Computed values

Sc single atom on pristine 1T-phase HfS2 monolayer, free-standing, transition-state structure for through-plane migration across the sheet
functional: r2SCAN+rVV10
magnitude of z relative to the sheet midplane: 0.71 Å
atoms-in-molecules (AIM) charge on Sc: 1.59 e
d_min(Sc–S): 2.46 Å
d_min(Sc–Hf): 2.72 Å
energy cost of deforming the sheet: 4.92 eV

one Se atom on free-standing graphene with a four-atom hole (one C and its three neighbours), as landed
functional: r2SCAN+rVV10
remark: bonds of the sheet break open
separation from the middle plane of the host sheet: 1.01 Å
partial charge on Se (Bader): 0.51 e
atomic magnetic moment of Se, integrated over the PAW sphere: 0.00 μ_B
nearest-neighbor distance from guest Se to sheet C: 1.84 Å
largest atomic shift in the 2D host lattice: 0.62 Å
total magnetic moment: 0.00 μ_B

h-BN monolayer (free-standing) with a divacancy, plus one Si atom, at the TS for diffusion through the layer
functional: r2SCAN+rVV10
separation from the middle plane of the host sheet: 0.64 Å
partial charge on Si (Bader): 1.58 e
atomic magnetic moment of Si, integrated over the PAW sphere: 0.00 μ_B
nearest-neighbor distance from guest Si to sheet N: 1.74 Å
nearest-neighbor distance from guest Si to sheet B: 2.11 Å
largest atomic shift in the 2D host lattice: 0.60 Å

one He atom on free-standing graphene with a 16-atom hole (four rings, fused as in pyrene) whose 10 rim atoms each carry one F, in its physisorption well
functional: r2SCAN+rVV10
separation from the middle plane of the host sheet: 0.19 Å
distance to the centre of the defect measured parallel to the sheet: 0.14 Å
partial charge on He (Bader): 0.00 e
nearest-neighbor distance from guest He to sheet F: 2.95 Å
largest atomic shift in the 2D host lattice: 0.01 Å

single Ca atom on unsupported 1H-phase WSe2 monolayer with a pore left by removing one W and its full shell of six Se, adsorbed state, relaxed
functional: r2SCAN+rVV10
remark: this method missed its lab check
magnitude of z relative to the sheet midplane: 1.40 Å

one Ga atom on free-standing graphene with a six-atom hole (one ring) whose 6 rim atoms each carry one F, where it lands
functional: r2SCAN+rVV10
remark: this method missed its lab check
magnitude of z relative to the sheet midplane: 2.15 Å

one Hf atom on a free-standing 1H-WSe2 monolayer with an Se tetravacancy, two adjacent sites vacant in both the top and bottom faces, adsorbed state, relaxed
functional: r2SCAN+rVV10
remark: this method missed its lab check
magnitude of z relative to the sheet midplane: 1.85 Å

isolated Si atom on free-standing graphene containing a 21.8° tilt GB composed of five- and seven-membered rings, as landed
functional: r2SCAN+rVV10
separation from the middle plane of the host sheet: 1.86 Å
partial charge on Si (Bader): 1.12 e
atomic magnetic moment of Si, integrated over the PAW sphere: 0.00 μ_B
nearest-neighbor distance from guest Si to sheet C: 2.11 Å
largest atomic shift in the 2D host lattice: 0.21 Å
total magnetic moment: 0.00 μ_B

one He atom on free-standing monolayer 1H-MoS2 with a hole of one ring (three Mo and three S columns), in the van der Waals well
functional: r2SCAN+rVV10
separation from the middle plane of the host sheet: 3.61 Å
distance to the centre of the defect measured parallel to the sheet: 0.12 Å
partial charge on He (Bader): 0.00 e
nearest-neighbor distance from guest He to sheet S: 3.97 Å
largest atomic shift in the 2D host lattice: 0.01 Å
total magnetic moment: 0.00 μ_B

Ca single atom on pristine 1T-phase ZrS2 monolayer, free-standing, transition-state structure for through-plane migration across the sheet
functional: r2SCAN+rVV10
magnitude of z relative to the sheet midplane: 0.15 Å
atoms-in-molecules (AIM) charge on Ca: 1.35 e
Hirshfeld-partitioned spin magnetization on Ca: 0.00 μ_B
net spin moment: 0.0 μ_B
d_min(Ca–S): 2.72 Å
d_min(Ca–Zr): 2.84 Å

one C atom on free-standing monolayer 1H-WS2 with two S vacancies, one in each face and as close as they can be, at the transition state for passing through
functional: r2SCAN+rVV10
remark: bonds of the sheet break open
separation from the middle plane of the host sheet: 0.00 Å
partial charge on C (Bader): -1.38 e
atomic magnetic moment of C, integrated over the PAW sphere: 0.00 μ_B
nearest-neighbor distance from guest C to sheet W: 1.94 Å
largest atomic shift in the 2D host lattice: 0.30 Å
substrate deformation energy: 1.63 eV

one Cs adatom on free-standing monolayer 1H-MoS2 with one Mo replaced by Nb, transition-state structure for through-plane migration across the sheet
functional: r2SCAN+rVV10
magnitude of z relative to the sheet midplane: 0.00 Å
atoms-in-molecules (AIM) charge on Cs: 0.56 e
Hirshfeld-partitioned spin magnetization on Cs: 0.00 μ_B
net spin moment: 0.0 μ_B
d_min(Cs–Nb): 2.48 Å
d_min(Cs–S): 2.74 Å

one scandium atom on an unsupported, defect-free monolayer of GaSe, transition-state structure for through-plane migration across the sheet
functional: r2SCAN+rVV10
magnitude of z relative to the sheet midplane: 0.11 Å
atoms-in-molecules (AIM) charge on Sc: 1.33 e
Hirshfeld-partitioned spin magnetization on Sc: 0.51 μ_B
net spin moment: 1 μ_B
d_min(Sc–Se): 2.51 Å
d_min(Sc–Ga): 2.75 Å

In adatom on freestanding pristine h-BN monolayer, biaxially stretched by 2%, transition-state structure for through-plane migration across the sheet
functional: r2SCAN+rVV10
magnitude of z relative to the sheet midplane: 0.70 Å
atoms-in-molecules (AIM) charge on In: 1.15 e
Hirshfeld-partitioned spin magnetization on In: 0.09 μ_B
net spin moment: 1 μ_B
d_min(In–N): 2.06 Å
d_min(In–B): 2.13 Å

single Mn atom on suspended pristine single-layer 1H-WSe2, 2% biaxial tension applied, adsorbed state, relaxed
functional: r2SCAN+rVV10
remark: this method missed its lab check
magnitude of z relative to the sheet midplane: 3.31 Å

one Sb atom on a free-standing 1H-MoTe2 sheet with an isolated Mo vacancy, in its most strongly bound position
functional: r2SCAN+rVV10
magnitude of z relative to the sheet midplane: 0.00 Å
atoms-in-molecules (AIM) charge on Sb: 0.67 e
Hirshfeld-partitioned spin magnetization on Sb: 0.00 μ_B
net spin moment: 1 μ_B
d_min(Sb–Te): 2.89 Å

one Re atom on free-standing monolayer 1H-MoS2 with O in place of both S atoms of one column, at the transition state for passing through
functional: r2SCAN+rVV10
magnitude of z relative to the sheet midplane: 0.12 Å
atoms-in-molecules (AIM) charge on Re: 1.01 e
Hirshfeld-partitioned spin magnetization on Re: 0.19 μ_B
net spin moment: 1 μ_B
d_min(Re–O): 1.99 Å
d_min(Re–Mo): 2.18 Å

single Ta atom on suspended pristine single-layer 1H-MoS2, 4% biaxial tension applied, adsorbed state, relaxed
functional: r2SCAN+rVV10
remark: this method missed its lab check
magnitude of z relative to the sheet midplane: 2.43 Å

one Cd atom on free-standing monolayer 1T-PtS2 with two S vacancies, one in each face and as close as they can be, at the transition state for passing through
functional: r2SCAN+rVV10
magnitude of z relative to the sheet midplane: 1.51 Å
atoms-in-molecules (AIM) charge on Cd: 0.60 e
Hirshfeld-partitioned spin magnetization on Cd: 0.10 μ_B
net spin moment: 0.0 μ_B
d_min(Cd–Pt): 2.59 Å
energy cost of deforming the sheet: 2.29 eV

one S atom on free-standing graphene with a four-atom hole (one C and its three neighbours), where it lands
functional: r2SCAN+rVV10
remark: bonds of the sheet break open
separation from the middle plane of the host sheet: 0.57 Å
partial charge on S (Bader): 0.50 e
atomic magnetic moment of S, integrated over the PAW sphere: 0.00 μ_B
nearest-neighbor distance from guest S to sheet C: 1.68 Å
largest atomic shift in the 2D host lattice: 0.51 Å
total magnetic moment: 0.00 μ_B

single In atom on suspended pristine single-layer 1H-WSe2, 4% biaxial tension applied, adsorbed state, relaxed
functional: r2SCAN+rVV10
remark: this method missed its lab check
magnitude of z relative to the sheet midplane: 3.77 Å

one Ta atom on free-standing monolayer h-BN with a single B vacancy, at 4% biaxial tension, where it lands
functional: r2SCAN+rVV10
remark: this method missed its lab check
magnitude of z relative to the sheet midplane: 0.99 Å

one Se atom on free-standing monolayer h-BN with a four-atom hole (one N and its three neighbours) whose 6 rim atoms are replaced by O, at a site away from the opening
functional: r2SCAN+rVV10
separation from the middle plane of the host sheet: 2.12 Å
distance to the centre of the defect measured parallel to the sheet: 4.24 Å
nearest-neighbor distance from guest Se to sheet N: 2.05 Å